Simulation summary

At the r²SCAN level, a dangling bond on a Ge atom back-bonded to three Ge atoms, with H added, near the interface between SiO₂ and Ge(001) (at a depth of 0.7 Å in the Ge from interface 1) (remark: one site in one model; a lower structure may be missing; not checked against measurements) shows a binding energy (positive if bound) relative to interstitial H 7.0 Å into the Ge (Fermi level at the VBM of Ge) of 1.89 eV, a binding energy (positive if bound) relative to interstitial H 7.0 Å into the Ge (Fermi level at mid-gap of Ge) of 1.89 eV and a binding energy (positive if bound) relative to interstitial H 7.0 Å into the Ge (Fermi level at the CBM of Ge) of 1.74 eV.